Simulation summary

| formula | case | functional | remark | bond length Br-H [Å] | bond length Br-Ru (to the surface) [Å] | hydrogen-bond length from H to its acceptor (donated to O) [Å] | height above the adsorbate-free surface's top heavy atom [Å] |
|---|---|---|---|---|---|---|---|
| Ru(0001)-(2×2) with 0.25 ML of O in hcp sites | Br atom (bonded to H, and to Ru of the surface; donating an H bond to O) of intact adsorbed HBr, coverage = 0.99/nm2 | r2SCAN+rVV10 | at best metastable, as a reacted form is lower | 1.45 | 2.65 | 1.98 | 1.5 |